DFT results

Crystal	Space group	Theory	Lightness (L*)	Redness (a*)	CIELAB b* (+ yellow, − blue)	Chroma in the CIE L*a*b* colour space
hexagonal Y₃Mg₃Cu₂Au	P-62m	r2SCAN meta-GGA	85	-5	12	13
orthorhombic LuCoC₂	Amm2	r2SCAN meta-GGA	66	5	-2	5
tetragonal Ir₂TaIn	P4/mmm	r2SCAN meta-GGA	81	-2	8	8
cubic InRh₄S₈	F-43m	r2SCAN meta-GGA	69	-4	-1	4
monoclinic Pd₄AuSn	C2/m	r2SCAN meta-GGA	81	0.00	7	7
tetragonal La₂Rh₄SnGe₃	P-4m2	r2SCAN meta-GGA	75	1	5	5
tetragonal Cr₄Mn₅Al	P4/mmm	r2SCAN meta-GGA	71	1	-2	2
Ca2ScHfBi4	P2/m	r²SCAN+rVV10	66	6	4	7
triclinic Mg₄Ag₂Zn₂Ga	P-1	r2SCAN meta-GGA	91	0.00	0.00	0.00
rhombohedral YScTe₂	R-3m	r²SCAN+rVV10	52	32	9	33
orthorhombic NbRuPt	Cmcm	r2SCAN meta-GGA	82	0.00	2	2
monoclinic Zn₃Al₇	C2/m	r2SCAN meta-GGA	94	-2	-2	3